Simulation summary

aqueous [WOF3(OH)2]²⁻, octahedral, doublet by B3LYP-D4/C-PCM with no outer waters => highest harmonic vibrational frequency 3770 cm-1
[Ce(C$_{5}$HF$_{6}$O$_{2}$)(H$_{2}$O)$_{6}$]²⁺ in aqueous solution, square antiprismatic, doublet, ligand bound by 2 carbonyl O; ligand, in any protonation state: hexafluoroacetylacetonate by B3LYP-D4/C-PCM with no outer waters => highest harmonic vibrational frequency 3837 cm-1
aqueous-phase [Hg(NO$_{3}$)$_{2}$(H$_{2}$O)$_{4}$], distorted octahedral, singlet, ligand bound by 2 O; ligand, in any protonation state: nitrate by B3LYP-D4/C-PCM with no outer waters => highest harmonic vibrational frequency 3794 cm-1
aqueous [Ce(C2H4NO2)2(OH)(H2O)3], dodecahedral, doublet, ligand bound by 2 amine N and 2 carboxyl O; ligand, in any protonation state: glycinate by B3LYP-D4/C-PCM with no outer waters => highest harmonic vibrational frequency 3842 cm-1
aqueous-phase [VOF(OH)(H$_{2}$O)$_{3}$], distorted octahedral geometry, doublet spin state by B3LYP-D4/C-PCM with no outer waters => highest harmonic vibrational frequency 3849 cm-1